Computed values

Crystal & Case & Theory & Remark & Result \\
\hline
a-InGaZnO4 (cooling rate 3 K/ps) & O atom (bonded to 2 In and 1 Zn at 1.95 to 2.09 Å), non-defective cell, melt-quench realization 2 & r2SCAN with semicore states & such values missed their lab check; a learned potential made the glass & quadrupole coupling C_Q of ¹⁷O 4.84 MHz \\
transfer of N(CH3)2 from adsorbed Ta(N(CH3)2) onto the Si-terminated TaSi2(10-12) surface leaving Ta as an adatom & - & rev-vdW-DF2 & the surface itself rearranges & Ta-N distance in the transition state (breaking bond) 3.13 Å; magnitude of the transition state's imaginary frequency (rigid slab) 48 cm-1; net Bader charge on the adsorbate in the transition state -0.10 e; zero-point correction to the forward barrier 0.01 eV \\
H–N bond breaking in NH* to yield H* and N* on Si-terminated IrSi(011) (crystal axes b < a < c) & - & harmonic transition-state theory on r2SCAN+rVV10//rev-vdW-DF2 & the same calculation in rev-vdW-DF2 missed its lab check on barriers & log10 of the forward rate constant in s⁻¹ (200 °C) -2.6; log10 of the forward rate constant in s⁻¹ (300 °C) 0.2; log10 of the forward rate constant in s⁻¹ (400 °C) 2.1; log10 of the backward rate constant in s⁻¹ (300 °C, per site at unit coverages) 6.0 \\
gaseous VO2Br & name: bromodioxovanadium & r2SCAN-D4//ωB97X-D3(BJ) & not checked against measurements; the double hybrid and the other functionals disagree & anion vertical detachment energy 3.11 eV \\
H-passivated Si(110) & reaction BCl3(g) + H* → BCl2* + HCl(g) (exchange with a surface group; the two bonds swap partners) at a surface Si atom, 1.25 nm² surface cell & transition-state theory on HSE06-D3(BJ)//r2SCAN+rVV10 & not checked against measurements & log10 of the rate constant of crossing the barrier in s⁻¹ (from the adsorbed state, 800 °C) 3.6; log10 of the rate constant of crossing the barrier in s⁻¹ (from the adsorbed state, 1000 °C) 5.0 \\
reaction IrCp(CO)2(g) + 25/2 O3(g) → Ir(s) + 5 CO2(g) + 2 CO(g) + 25/2 O2(g) + 5/2 H2O(g) & - & CCSD(T) with measured sublimation enthalpies & - & reaction enthalpy at 298 K -45.81 eV \\
amorphous phase of In-Ga-Zn-O with 1:1:4 cation stoichiometry & O atom (bonded to 1 Ga and 3 Zn at 1.82 to 2.44 Å), non-defective cell, melt-quench realization 2 & r2SCAN with semicore states & such values missed their lab check; a learned potential made the glass & quadrupole coupling C_Q of ¹⁷O 2.20 MHz \\
(101)-oriented α-cristobalite SiO2 with a single-silanol surface concentration of 4.9 × 10¹⁴ cm⁻² & O atom (in C4H15HfN2O3Si; bonded to Si and Hf; accepting an H bond from O) of the adsorbed product of the step Hf-O-H* + SiH(NMe2)3 → Hf-O-SiH(NMe2)2* + HNMe2 (earlier: HfCl4 binds at O-H and loses Cl as HCl, then H2O replaces the grafted group's Cl with OH, releasing HCl (three times)), θ = 0.61 nm⁻² & r2SCAN+rVV10 & the product may have lower forms & bond length O-Si 1.62 Å; bond length O-Hf 2.06 Å; hydrogen-bond length from H to its acceptor (accepted from O) 1.67 Å; height above the adsorbate-free surface's top heavy atom 1.5 Å \\
fluorinated monoclinic HfO2(-111) with a surface F density of 18.3 × 10¹⁴ cm⁻² & Cl atom (bonded to Si, and to Hf of the surface) of intact adsorbed SiMe3Cl, θ = 0.76 nm⁻² & PBEsol ΔSCF on r2SCAN+rVV10 geometries & its lab check passed, but had no case like this; the surface is metastable, as it has a lower form; a bond of the surface opens & core-level Cl 2p3/2 binding energy (from the vacuum level of the adsorbate-free surface, calibrated to one measured line) 206.66 eV \\
the reaction Mo(OH)* → MoO* + H* on Mo(321) & - & RPBE//rev-vdW-DF2 & this method puts whole depositions too far uphill & reaction energy (each species adsorbed separately) -1.20 eV \\
AlMe2(OiPr) adsorbed on Si0.5Ge0.5(100)-(2×1), with one H on each dimer atom & coverage 0.82 per nm², intact & RPBE-D3//r2SCAN+rVV10 & not checked against measurements; one random arrangement of the alloy; counts from the monomer, though the vapour can be largely dimers; at best metastable, as a reacted form is lower in r2SCAN+rVV10 & adsorption energy (negative if bound) -0.54 eV \\
aluminum at the Σ5 (210)[001] symmetric tilt grain boundary in fcc copper & substituted for Cu where the boundary is most open, one solute atom per 0.86 nm² of grain boundary & r²SCAN & this method missed its lab check & segregation energy from a substitutional site in bulk Cu (negative if bound) -0.16 eV \\
zinc blende GaN doped with 20.8% Sc on the cation sites & zero pressure, one Ga38Sc10N48 SQS & r2SCAN+rVV10 & - & mean Bader charge of Ga 1.63 e; mean Bader charge of Sc 1.88 e; mean Bader charge of N -1.68 e \\
gaseous Sn(SMe)4 & name: tetrakis(methanethiolato)tin & ωB97X-D3(BJ) & - & zero-point energy 4.307 eV \\
gas-phase dissociation Al(nBu)Cl2⁺ → Al(nBu)Cl + Cl⁺ & - & ωB97M-V//ωB97X-D3(BJ) & not checked against measurements & dissociation energy at 0 K 9.03 eV \\
first intermediate in the aqueous cleavage of the Si-Si bond of Si(OH)3-SiH3 (a cluster model of silicon) by F⁻ & 4 further explicit waters, etchant at 1 mol/L, associative path; at this point: adduct & ωB97M-V/SMD//B3LYP-D4 & - & Si-Si Wiberg bond order (bond to the leaving group) 0.86; intrinsic atomic orbital charge on the central Si 1.58 e; intrinsic atomic orbital charge on the leaving Si 0.24 e; Si-F Wiberg bond order (new bond) 0.44 \\